DFT results

At the revTPSS level, BaLa2Se3 in P-3m1 (strained +1.2% in shear between [11-20] and [0001]) shows a density of states within about 0.2 eV of the Fermi level of 0.458 states/eV per atom. According to SCAN, TiNbMo2 in Fm-3m has a density of states within about 0.2 eV of the Fermi level of 1.082 states/eV per atom and a mean Fermi velocity of 5.147 10⁵ m/s. At the vdW-DF-cx level, ZnCu7 in Fm-3m shows a density of states within about 0.2 eV of the Fermi level of 0.300 states/eV per atom. According to DFT (LDA), Ge2Ga2Se5 in R3m has a density of states within about 0.2 eV of the Fermi level of 0.189 states/eV per atom. At the DFT-PBEsol level, MgScTi in P4/nmm shows a density of states within about 0.2 eV of the Fermi level of 1.205 states/eV per atom, a shear modulus (Hill average) of 32.99 GPa, a Young's modulus (Hill average) of 83.89 GPa, an elastic constant C11 of 119.6 GPa, an elastic constant C12 of 11.75 GPa and an elastic constant C13 of 50.29 GPa. According to WC, ZrAgCu in I4mm has a density of states within about 0.2 eV of the Fermi level of 0.542 states/eV per atom and a mean Fermi velocity of 2.812 10⁵ m/s. According to r2SCAN+D3(BJ), TiF in R-3m (+2% biaxial strain in the (0001) plane) (remark: doubtful: the average over energy may be far from the value at the Fermi level itself, and can even change the other way) has a density of states within about 0.2 eV of the Fermi level of 0.392 states/eV per atom and a mean Fermi velocity of 1.146 10⁵ m/s. At the DFT-HSE06 level, SrCdSi in I-4m2 (cell parameters taken from SrAgSi) shows a density of states within about 0.2 eV of the Fermi level of 0.365 states/eV per atom. According to DFT-r2SCAN, CaPtAgGe2 in I-4m2 has a density of states within about 0.2 eV of the Fermi level of 0.439 states/eV per atom, a shear modulus (Hill average) of 29.50 GPa, a Young's modulus (Hill average) of 80.04 GPa, a Poisson's ratio (Hill average) of 0.357, a longitudinal speed of sound in a polycrystal of 3.994 km/s and a transverse speed of sound in a polycrystal of 1.884 km/s. According to DFT-HSE06, Ta2CuRuNi2Ga2 in C222 has a density of states within about 0.2 eV of the Fermi level of 0.285 states/eV per atom, a shear modulus (Hill average) of 65.55 GPa, a Young's modulus (Hill average) of 177.8 GPa, a Poisson's ratio (Hill average) of 0.356, a longitudinal speed of sound in a polycrystal of 4.979 km/s and a transverse speed of sound in a polycrystal of 2.353 km/s. At the HSEsol level, ZrAuAl in P63/mmc shows a density of states within about 0.2 eV of the Fermi level of 0.403 states/eV per atom, a shear modulus (Hill average) of 82.03 GPa, a Young's modulus (Hill average) of 207.1 GPa, an elastic constant C11 of 281.0 GPa, an elastic constant C12 of 98.84 GPa and an elastic constant C13 of 99.95 GPa. According to LDA (VWN), MgZr4Cu in P4/mmm has a density of states within about 0.2 eV of the Fermi level of 0.801 states/eV per atom. At the OFR2 level, Mo2P3 in P-6m2 ((0001) plane strained biaxially by +1.5%) shows a density of states within about 0.2 eV of the Fermi level of 0.210 states/eV per atom, an energy relative to the unstrained cell of 5.678 meV/atom and a mean in-plane stress, positive in tension of 3.907 GPa. According to OFR2, Zr4CdGa in I422 (under uniaxial strain of +1% in the [110] direction) has a density of states within about 0.2 eV of the Fermi level of 1.086 states/eV per atom. At the DFT-r2SCAN level, tantalum monoxide in P4/nmm (under uniaxial strain of +2.4% in the [001] direction) shows a density of states within about 0.2 eV of the Fermi level of 0.639 states/eV per atom and a mean Fermi velocity of 3.883 10⁵ m/s. According to DFT-PBEsol, LaRuC2 in Amm2 (cell parameters taken from LaCoC2) has a density of states within about 0.2 eV of the Fermi level of 0.431 states/eV per atom, a mean Fermi velocity of 3.997 10⁵ m/s, a Drude plasma energy (mean over directions) of 4.059 eV and a resistivity times mean free path, ρλ (mean over directions) of 14.07 10⁻¹⁶ Ω m². According to mBEEF, HfTiOS in P63mc has a density of states within about 0.2 eV of the Fermi level of 0.437 states/eV per atom. At the WC level, Mo2NiSi2 in P4/mbm shows a density of states within about 0.2 eV of the Fermi level of 0.621 states/eV per atom. At the DFT (LDA) level, Co3CuAl2 in P4mm shows a density of states within about 0.2 eV of the Fermi level of 0.750 states/eV per atom, a spin polarisation near the Fermi level of -34.31 % and a largest spin moment on one atom of 1.243 μB. At the DFT-r2SCAN level, GaAl2P3 in Immm shows a density of states within about 0.2 eV of the Fermi level of 0.398 states/eV per atom. At the DFT (LDA) level, AgCu2Ti in I-4m2 shows a density of states within about 0.2 eV of the Fermi level of 0.827 states/eV per atom and a mean Fermi velocity of 2.774 10⁵ m/s. At the DFT-r2SCAN level, Ca2Rh3As in R-3m ((0001) plane strained biaxially by -0.5%) shows a density of states within about 0.2 eV of the Fermi level of 0.476 states/eV per atom, an energy relative to the unstrained cell of 0.586 meV/atom and a mean in-plane stress, positive in tension of -1.132 GPa. According to r2SCAN+D3(BJ)-ATM, pentacopper silicide in Cmmm has a density of states within about 0.2 eV of the Fermi level of 0.296 states/eV per atom. At the HISS level, Ir2CuAl4 in R-3m (strained +0.75% in shear between [1-100] and [11-20]) shows a density of states within about 0.2 eV of the Fermi level of 0.150 states/eV per atom, an energy relative to the unstrained cell of 0.257 meV/atom and a shear stress of 0.743 GPa. At the GFN1-xTB (tight binding) level, titanium triselenide in P21/m (strained +2.4% in shear between [010] and [100]) (remark: doubtful) shows a density of states within about 0.2 eV of the Fermi level of 0.214 states/eV per atom, an energy relative to the unstrained cell of 0.604 meV/atom and a shear stress of 0.418 GPa. At the DFT-PBEsol level, RhCoPd2As2 in P-4m2 shows a density of states within about 0.2 eV of the Fermi level of 0.170 states/eV per atom, a shear modulus (Hill average) of 43.12 GPa, a Young's modulus (Hill average) of 120.0 GPa, an elastic constant C11 of 240.2 GPa, an elastic constant C12 of 146.3 GPa and an elastic constant C13 of 142.9 GPa. According to WC, TaNiSi in F-43m has a density of states within about 0.2 eV of the Fermi level of 0.750 states/eV per atom and a mean Fermi velocity of 3.770 10⁵ m/s. According to DFT-PBEsol, AuMg2GaO4 in I-42m has a density of states within about 0.2 eV of the Fermi level of 0.159 states/eV per atom. According to DFT-r2SCAN, InGaTe2 in P4/mmm (at 3 GPa) has a density of states within about 0.2 eV of the Fermi level of 0.418 states/eV per atom, a Drude plasma energy (mean over directions) of 6.151 eV, a Drude plasma energy (in the basal plane) of 6.164 eV, a Drude plasma energy (along c) of 6.125 eV, a resistivity times mean free path, ρλ (mean over directions) of 13.25 10⁻¹⁶ Ω m² and a resistivity times mean free path, ρλ (in the basal plane) of 13.30 10⁻¹⁶ Ω m². At the DFT-PBEsol level, ZrMoGe4 in Cmmm shows a density of states within about 0.2 eV of the Fermi level of 0.392 states/eV per atom, a Drude plasma energy (mean over directions) of 4.745 eV and a resistivity times mean free path, ρλ (mean over directions) of 14.47 10⁻¹⁶ Ω m². At the DFT-r2SCAN level, MgZn4Se5 in R-3m shows a density of states within about 0.2 eV of the Fermi level of 0.174 states/eV per atom. According to AM05+SOC, AgCu in Pm-3m (cell parameters taken from PdCu) has a density of states within about 0.2 eV of the Fermi level of 0.274 states/eV per atom and a mean Fermi velocity of 12.76 10⁵ m/s.